compound, symmetry, system, method, remark, result
α-cristobalite SiO2(101) with 4.9 Cl per nm², -, "etch step (*O)2SiCl2 + HCl(g) + H2O(g) → (*O)SiCl3 + *OH + H2O(g) (HCl breaking the Si-O back bond, with H2O as the proton's relay; once the site has reacted with 1 HCl), 1.63 nm² cell", HSE06-D3(BJ)//r2SCAN+rVV10, -, "calculated thin-slab bandgap (before the etch step, surface states included) 7.38 eV; highest occupied level of the slab relative to the vacuum level before reaction -8.96 eV; energy of the lowest unoccupied state of the initial slab, referenced to vacuum -1.57 eV; calculated electronic band gap of the thin slab in the transition structure, with surface states included 6.32 eV; calculated thin-slab band gap including surface states after the reaction step and removal of any gaseous product 7.12 eV; slab HOMO energy vs. vacuum after reaction, with any gas-phase product removed -8.64 eV"
Ru substituting for Al at the Σ5 (210)[001] symmetric tilt grain boundary in CsCl-type NiAl, -, one solute atom per 0.73 nm², RPBE, not checked against measurements, "Δ(2γ_int) per solute atom in the Rice-Wang model, solute in the as-cleaved position (negative = embrittling) 1.38 eV"
monoclinic zirconia, P21/c, "Y incorporated on the Zr sublattice, M_tot = 2 μ_B at q = +1, M_tot = 1 μ_B at q = 0, metastable state at q = 0", hybrid DFT (HSE06), the same atoms are lower as another defect; the host also self-traps holes; such energies were too low in their lab check, "vertical valence-band-to-defect transition energy, initial charge +1 1.74 eV"
amorphous In-Ga-Zn oxide (In:Ga:Zn = 3:1:1), -, "Zn atom (with a share of the trapped electrons; neighbours O at 1.89, 1.98 and 2.27 Å; nearest metal Ga at 2.33 Å; 1.76 Å from the defect) at an O vacancy with one H 3.9 Å away (charge -1; as H on metal; the missing O was bonded to 2 In and 1 Zn; the metals nearest to the vacant site are Ga at 1.1 Å, Zn at 1.8 Å, Zn at 2.0 Å, In at 3.3 Å and Zn at 3.4 Å)", LAK on r2SCAN geometries, "such values missed their lab check; a learned potential made the glass; it may ionize in a larger cell; metals trap two of the electrons, and in HSE06 such forms are almost never as stable as charge +1", electric quadrupole interaction constant C_Q(⁶⁷Zn) 36.0 MHz; electric field gradient asymmetry parameter 0.77
V_N–2H complex near the interface of Si3N4 on the polar GaN faces, -, "interface 1 (Si3N4 on Ga-polar GaN(0001)), 1.4 Å into the GaN", DFT (r2SCAN), one site in one model; the passivant doesn't stay bonded at the defect; its depth differs with its charge; not checked against measurements, "final-minus-initial energy of the passivation reaction, exchanging atoms with molecular H2, at EF = Ev + Eg/2 of GaN -0.11 eV"
cubic boron nitride, -, "diffusion of interstitial Mo, path: the lowest for long-range travel, charge +2", DFT-PBEsol, a rival form or path lies close; not checked against measurements, lowest eigenvalue of the saddle-point elastic dipole tensor relative to the orientation-averaged ground state (positive for lattice expansion) -23.8 eV; intermediate principal value of the saddle-point elastic dipole tensor relative to the orientation-averaged ground state (positive = expansive) -4.9 eV; largest principal value of the saddle-point elastic dipole tensor relative to the orientationally averaged ground-state dipole tensor (positive for lattice expansion) 4.2 eV
Si3Ge (space group P-4m2) in which Sn replaces 1.04% of the Si atoms (3.8×10²⁰ cm⁻³), -, "ordered alloy, periodic neutral dopants, site beside 2 Si and 2 Ge, undoped r2SCAN lattice, site symmetry mm2, no SOC", TASK on r2SCAN geometries, "not checked against measurements; another form is close in energy, and other methods may prefer it", doping-induced valence band edge shift (aligned at the host cores) 0.021 eV; VBM spectral weight 98 %; atom-projected weight of Sn at the valence band edge EV 2.1 %; ΔEC on doping (host-core aligned) 0.001 eV; spectral weight retained by the conduction band edge 99 %; projection of the CBM state onto Sn 0.8 %
polar orthorhombic (Pca21) ZrO2 with Ge on 3.12% of the cation sites and Ce on 3.12% of the cation sites, -, "fully relaxed Zr30GeCeO64 supercell, one special quasi-random structure", r2SCAN+rVV10, not checked against measurements, ε∞ (mean) 5.10
CHCHCHCHCH* formation from adsorbed cyclopentadienyl on Pt(111), -, -, RPBE//rev-vdW-DF2, -, Ea from the adsorbed reactant 1.54 eV
clean (111) surface of Cu2O, -, "surface Cu atom (bonded to O, and to Cl of the adsorbate; 0.6 Å below the adsorbate-free surface's top heavy atom) beside reacted SiH2Cl2 (split into ClH2Si (on Cu and O) and Cl (on Cu)), surface concentration Γ = 0.81 nm⁻²", r2SCAN ΔSCF on r2SCAN+rVV10 geometries, "its lab check passed, but had no case like this; another termination may be more stable; the surface is metastable, as it has a lower form; includes a rearrangement of the slab; other products may be lower; less sure for a transition metal in a compound", XPS chemical shift of Cu 2p3/2 from the substrate component 0.34 eV; Cu 2p3/2 BE shift from the substrate line (initial-state part only) -0.34 eV; final-state term of ΔEB(Cu 2p3/2) relative to the substrate peak 0.68 eV
hydroxylated α-Al2O3(0001) surface with 5.1 terminal and 5.1 bridging OH groups per nm², -, "C atom (in C9H17N2Zr; bonded to 3 H and N; one of 4 alike) of the adsorbed product of the step O-H* + ZrCp(NMe2)3 → O-Zr(C5H5)(NMe2)2* + HNMe2, surface concentration Γ = 0.73 nm⁻²", r2SCAN ΔSCF on r2SCAN+rVV10 geometries, "its lab check passed, but had no case like this; the product may have lower forms", "C 1s core ionization energy (relative to the vacuum level of the surface with no adsorbate, calibrated using one experimental peak) 291.67 eV"
monoclinic gallium oxide, -, "Be-Fe pair (Be(Ga)–Fe(Ga)), charge 0, at a 6-fold site of Ga and a 4-fold site of Ga, C1 symmetry, local vibrational mode: the 2nd highest of 2", RPBE at r2SCAN's lattice, "its lab check passed, but had no case like this; may lie within the host's longitudinal optical band", vibrational frequency in the harmonic approximation 791 cm^-1
wurtzite ZnS with Cd on 8.33% of the cation sites, -, "stress-free, one quasi-random Zn44Cd4S48 cell", DFT-PBEsol, not checked against measurements, piezoelectrically stiffened longitudinal sound velocity along the c axis 5.79 km s⁻¹
reaction RhCp(CO)2* → Rh(cyclo[CCHCHCHCH])(CO)2* + H* on Rh(211) precovered with 7.3 CO per nm², -, in-plane cell area 1.78 nm², r2SCAN+rVV10//rev-vdW-DF2, "the same calculation in rev-vdW-DF2 missed its lab check on clean surfaces' barriers; the barrier may be too high, as the path starts above the reactants' lowest state; the slab's lower magnetic state isn't used", "Ea from the adsorbed reactant 1.12 eV; transition-state level on the energy profile, with the gas-phase reactant as zero -2.99 eV"
amorphous In-Ga-Zn oxide (In:Ga:Zn = 2:1:2), -, "O atom (bonded to 1 Ga and 2 Zn; 3.44 Å from the defect) at an O vacancy (charge 0; the missing O was bonded to 2 In and 1 Zn; nearest metals In at 1.7 Å, In at 1.9 Å, Zn at 2.0 Å, Zn at 2.9 Å and Ga at 3.6 Å)", LAK on r2SCAN geometries, such values missed their lab check; a learned potential made the glass, ¹⁷O quadrupole coupling C_Q (eQV_zz/h) 3.78 MHz
zinc selenide, -, "Ge incorporated on the Zn sublattice, net spin moment: 0 μB for charge +2, 1 μB for charge +1", hybrid DFT (HSE06), "from an extrapolated curve; such barriers missed their lab check, and real ones can be far lower", "classical electron-capture energy barrier from the crossing of the configuration-coordinate curves, initial charge +2 0.28 eV"
"hydroxylated monoclinic HfO2(-111), with 2.3 terminal OH and 2.3 bridging OH per nm²", -, "S atom (in F3S; bonded to 3 F, and to O of the surface) of reacted SF4 (split into F3S (on O) and F (on Hf)), coverage 0.76 per nm²", r2SCAN ΔSCF on r2SCAN+rVV10 geometries, not checked against measurements; other products may be lower, "S 2p3/2 BE shift, initial-state part (reference: S bonded to 4 F in gas-phase SF4) -1.09 eV"
amorphous indium-gallium oxide (1:1 In:Ga), -, "In atom (bonded to 6 O; 3.67 Å from the defect) at an O vacancy (charge +2; the missing O was bonded to 4 In; nearest metals In at 2.1 Å, In at 2.2 Å, In at 2.2 Å, In at 2.2 Å and Ga at 3.4 Å)", LAK on r2SCAN geometries, "such values missed their lab check, which had only other elements; a learned potential made the glass", ¹¹⁵In C_Q 199 MHz
polar orthorhombic (Pca21) HfO2 with La on 6.25% of the cation sites and Ta on 6.25% of the cation sites, -, "epitaxially strained to the (001) plane of the polar phase at +2% biaxial strain, in its own lowest-energy orientation, single Hf28La2Ta2O64 SQS", HSE06 on r2SCAN+rVV10 geometries, not checked against measurements, "top of the occupied states relative to that of the polar orthorhombic Pca2_1 film, anion-aligned 0.01 eV; conduction band minimum relative to that of the polar Pca21 film (aligned at the anions) 0.00 eV"
second transition state in the aqueous cleavage of the Si-Si bond of SiF3-SiH2CH3 (a cluster model of carbon-doped silicon) by water, -, "3 further explicit waters, in pure water, associative path; at this point: Si-O forms", ωB97M-V/SMD//B3LYP-D4, -, Si-Si Wiberg bond order (bond to the leaving group) 0.90; IAO partial charge of the central Si 1.61 e; IAO partial charge of the leaving silicon atom 0.56 e; Wiberg index for the partially formed Si-O bond 0.11
"the aqueous conversion of [Sn(NH2OH)(OH)(H2O)2]⁺ (seesaw, singlet, ligand bound by 1 O on N, protonated at amine N) to [Sn(NH2OH)(OH)(H2O)3]⁺ (square pyramidal, singlet, ligand bound by 1 O on N, protonated at amine N)", -, "balanced by liquid water; ligand, in any protonation state: hydroxylamine", ωB97M-V/SMD//B3LYP-D4 with 12 explicit outer waters and a learned potential's vibrations, not checked against measurements; unsure by about 10 kJ/mol, Gibbs energy change under standard-state conditions at 25 °C 3.0 kJ mol⁻¹
substitutional Ge on the Mo site in amorphous MoN, -, avg. over sites, PBEsol on r2SCAN geometries, not checked against measurements; a learned potential made the glass, substitutional defect formation energy (bulk Ge and bulk Mo reservoirs) 2.17 eV
germanium, -, "N-Sn pair (N(Ge)–Sn(Ge)), at the measured lattice, charge +1, C3v symmetry, local vibrational mode: the highest of 2", DFT-PBEsol, -, "ω_harm (64-site cell, 1 k-point) 415 cm^-1"
amorphous indium-zinc oxide (5:1 In:Zn), -, "In atom (bonded to 5 O; 2.34 Å from the defect) at an O vacancy (charge 0; the missing O was bonded to 3 In; nearest metals In at 2.3 Å, In at 2.3 Å, In at 2.4 Å, In at 2.8 Å and In at 3.2 Å)", LAK on r2SCAN geometries, "such values missed their lab check, which had only other elements; a learned potential made the glass", ¹¹⁵In C_Q 180 MHz
amorphous gallium-zinc oxide (5:1 Ga:Zn), -, "O atom (bonded to 2 Ga and 1 Zn; 2.16 Å from the defect) at interstitial H (charge +1; as a hydroxyl; nearest metals Ga at 2.4 Å, Ga at 2.5 Å, Ga at 2.9 Å, Ga at 3.1 Å and Zn at 3.3 Å)", DFT (r2SCAN), "not checked against measurements; a learned potential made the glass; without the cell's charged background, about 0.2 eV higher per unit of positive charge; with the core hole its sign may differ", "O 1s binding energy shift without final-state effects, relative to the O average in the defect-free film 0.12 eV; ΔEB(O 1s, initial state) with respect to the same site in the defect-free cell 0.34 eV"
bare (110) face of AlAs, -, "reaction As(CH3)3(g) → As(CH3)2* + CH3* (dissociative adsorption; As(CH3)2 goes to the As atom and CH3 to the Al atom) at two bonded surface atoms (bare Al and bare As), in-plane supercell area of 1.36 nm²", transition-state theory on r2SCAN+rVV10, this method missed its lab check on barriers, log10 of the number of barrier crossings per second per free site from the gas at 1 Torr and 400 °C -3.9; log10 of the number of barrier crossings per second per free site from the gas at 1 Torr and 550 °C -2.9; log10 of the number of barrier crossings per second per free site from the gas at 1 Torr and 700 °C -2.2; log10 of the first-order rate constant in s⁻¹ for barrier crossing from the adsorbed state at 400 °C -1.4; log10 of the first-order rate constant in s⁻¹ for barrier crossing from the adsorbed state at 550 °C 1.3; log10 of the first-order rate constant in s⁻¹ for barrier crossing from the adsorbed state at 700 °C 3.1
As on Ga's site near the interface of HfO2 on GaAs(110), -, "1.1 Å into the GaAs from interface 2, the lower (110) face of GaAs against HfO2, at a site bonded to 3 As + 1 O", hybrid DFT (HSE06), one site in one model, "spin-only total magnetic moment of the supercell, charge state +1 1 μB; closest-neighbor bond length of the As atom, to another As, charge state +1 2.428 angstrom; IAO charge of the As atom, charge state +1 0.34 e; largest Hirshfeld atomic magnetic moment, on As, in charge state +1 0.38 μB"
Hf(N(CH3)2)4(NH3) adsorbed on Hf/N-terminated HfN(100), -, -, rev-vdW-DF2, -, net QTAIM charge on the adsorbate -0.65 e; ΔΦ upon adsorption (1 adsorbate per 1.54 nm²) -0.34 eV; largest harmonic frequency of the adsorbed species 3430 cm^-1
the reaction HCOOH* → HCOO* + H* on Mo(110) precovered with 1.7 (CH3)3CN per nm², -, 1.75 nm² cell, RPBE//rev-vdW-DF2, not checked against measurements, ΔE of reaction with adsorbates at infinite separation -1.24 eV
amorphous gallium-zinc oxide (1:1 Ga:Zn), -, "O atom (bonded to 2 Ga and 1 Zn; 3.21 Å from the defect) at an O vacancy holding one H (charge +1; as H on metal; the missing O was bonded to 1 Ga and 2 Zn; nearest metals Zn at 1.6 Å, Zn at 1.9 Å, Ga at 2.8 Å, Ga at 3.2 Å and Ga at 3.4 Å)", HSE06 on r2SCAN geometries, such values missed their lab check; a learned potential made the glass; includes a lasting rearrangement of the glass, ¹⁷O quadrupole coupling C_Q (eQV_zz/h) 5.09 MHz
gaseous HfCp2F2, -, name: bis(cyclopentadienyl)difluorohafnium, binary-encounter-Bethe (BEB) theory on G0W0 levels//ωB97X-D3(BJ), not checked against measurements, maximum of the total ionization cross section σ_ion(E) for electron collisions 29.4 Å²; electron energy at the ionization cross section maximum 79 eV
amorphous In-Zn oxide (In:Zn = 1:3), -, "In atom (bonded to 5 O; 3.91 Å from the defect) at an O vacancy holding one H (charge +1; as H on metal; the missing O was bonded to 1 In and 3 Zn; nearest metals Zn at 1.8 Å, Zn at 2.0 Å, In at 2.4 Å, Zn at 2.5 Å and Zn at 3.0 Å)", DFT (r2SCAN), "such values missed their lab check, which had only other elements; a learned potential made the glass", ¹¹⁵In C_Q 287 MHz; electric field gradient asymmetry parameter 0.83